First-principles data

barium nickel silicide (BaNiSi) [Cmce, no. 64], (001) facet, d_slab = 7.5 Å / r2SCAN / work function φ: 3.93 eV
ZrRhCuIn intermetallic, (110) slab, ≈9-Å-thick layer / LDA / work function φ: 3.93 eV
CoSTe, boron on the sulfur site (BS) in a sheet, sublattice concentration 1/12 / LDA (remark: doubtful) / work function φ: 4.66 eV
IrIn2 intermetallic, (110) slab, ≈9-Å-thick layer / WC / work function φ: 4.37 eV
YPt2Al intermetallic [R-3m, no. 166], (11-20) facet, d_slab = 8.7 Å / optB88-vdW / work function φ: 4.15 eV
zirconium nickel silicide (ZrNiSi) [P4/nmm, no. 129], (001) facet, d_slab = 6.3 Å / LDA / work function φ: 3.29 eV
SrNiAl2 intermetallic [Cmcm, no. 63], (110) facet, d_slab = 7.7 Å / HISS / work function φ: 2.89 eV
CaZn3Ga intermetallic [I4mm, no. 107], (100) facet, d_slab = 8.3 Å / HSE06 / work function φ: 3.34 eV
Y8FeGa2 intermetallic [C2/m, no. 12], (100) facet, d_slab = 8.5 Å / PBEsol / work function φ: 3.17 eV
Sc5Ir4In intermetallic [P4/mmm, no. 123], (110) facet, d_slab = 6.6 Å / r2SCAN / work function φ: 3.93 eV
ScTeSe [Cmcm], (010) surface, 21.7 Å film / PBEsol / work function φ: 6.07 eV
Ba2PSb2Sc2 [I4/mmm, no. 139], (100) facet, d_slab = 12.3 Å / HSE06 / work function φ: 2.75 eV
iridium bismuth oxide (Ir2BiO6) [P-31m, no. 162], (11-20) facet, d_slab = 7.9 Å / r2SCAN (remark: not the ground state) / work function φ: 5.74 eV
Co3Ni2 [R-3m], (10-11) surface, 4.2 Å film / LDA / work function φ: 4.82 eV
BaAg2InSn intermetallic [Imm2, no. 44], (100) facet, d_slab = 9.4 Å / SG4 / work function φ: 3.03 eV
Sr2Au2Al intermetallic [Fdd2, no. 43], (100) facet, d_slab = 5.4 Å / r2SCAN / work function φ: 2.80 eV
Ti3VC2P2 [P3m1], (11-20) surface, 4.7 Å film / PBEsol / work function φ: 4.14 eV
YHfCu4 intermetallic [P4/mmm, no. 123], (101) facet, d_slab = 9.3 Å / r²SCAN+SOC / work function φ: 4.28 eV
CaAg2Ge2 [I4/mmm], (100) surface, 8.6 Å film / r²SCAN+rVV10 / work function φ: 4.02 eV
Mg4Pd5Au [P4/mmm], (101) surface, 12.6 Å film / r2SCAN / work function φ: 3.82 eV
NiCu2Al intermetallic [I-4m2, no. 119], (100) facet, d_slab = 9.1 Å / MS-PBEl / work function φ: 4.47 eV
Mg2Pd [I4/mcm], (100) surface, 12.6 Å film / HSE06 / work function φ: 3.33 eV
Sc2PBi [R3m], (11-20) surface, 7.4 Å film / PBEsol (remark: doubtful: this method may have relaxed the cell to another structure than the given one) / work function φ: 3.67 eV
CrIr2 intermetallic [P-62m, no. 189], (10-10) facet, d_slab = 6.2 Å / BLYP / work function φ: 4.40 eV